ZrTi3Au4 [P4mm] / DFT-r2SCAN / L* 80 / colour parameter a* -1 / colour coordinate b* 6 / chroma C* 6
Ca4Pd2Zn3 [C2/m] / DFT-r2SCAN / L* 86 / colour parameter a* 0.00 / colour coordinate b* 9 / chroma C* 9
NaCePdSe3 [P21/m] / r2SCAN+rVV10 / L* 60 / colour parameter a* 1 / colour coordinate b* 4 / chroma C* 4
Sr2Ga2Ge [C2/m] / DFT-r2SCAN / L* 74 / colour parameter a* -2 / colour coordinate b* 3 / chroma C* 3
Sr2Au4In3Bi [P-4m2] / DFT-r2SCAN / L* 83 / colour parameter a* 0.00 / colour coordinate b* 10 / chroma C* 10
PdTeSe [Pmn21] / DFT-r2SCAN / L* 75 / colour parameter a* 2 / colour coordinate b* 13 / chroma C* 13
Ag12Zn3In [P4/mmm] / DFT-r2SCAN / L* 93 / colour parameter a* -1 / colour coordinate b* 4 / chroma C* 4
Ca3Ga2Sn4 [C2/m] / DFT-r2SCAN / L* 77 / colour parameter a* -1 / colour coordinate b* -2 / chroma C* 3
Y2NiAu3Ga4 [P-4m2] / DFT-r2SCAN / L* 78 / colour parameter a* 0.00 / colour coordinate b* 5 / chroma C* 5
MgAu2Sn [Pm] / DFT-r2SCAN / L* 90 / colour parameter a* 0.00 / colour coordinate b* 2 / chroma C* 2
BaRuZn3 [Imma] / DFT-r2SCAN / L* 71 / colour parameter a* 6 / colour coordinate b* 10 / chroma C* 12
MnFeNiSi [F-43m] / DFT-r2SCAN / L* 77 / colour parameter a* -2 / colour coordinate b* 8 / chroma C* 9
TiNbC [R-3m] / DFT-r2SCAN / L* 75 / colour parameter a* 0.00 / colour coordinate b* 1 / chroma C* 1
MgZrIr2 [P4/mmm] / DFT-r2SCAN / L* 79 / colour parameter a* 1 / colour coordinate b* 11 / chroma C* 11
Zr3BP [Cmcm] / DFT-r2SCAN / L* 75 / colour parameter a* 1 / colour coordinate b* 4 / chroma C* 4
ordered In0.75Ga0.25 [Imm2] / DFT-r2SCAN / L* 97 / colour parameter a* 0.00 / colour coordinate b* 0.00 / chroma C* 0.00